Task: estimate the r2SCAN on HSE06 geometries result for a P-on-N substitution (PN) in beta-silicon nitride (charge -1, spin 1/2, on the N site with 3 Si at a mean 1.74 Å, about C1 symmetry, nucleus: N with 3 Si at 1.70 to 1.75 Å, 1.75 Å from the atom with the most spin) (remark: this charge is never the stable one; the sign means little, as η is near 1).
Answer: quadrupole coupling eQVzz/h of ¹⁴N -1.34 MHz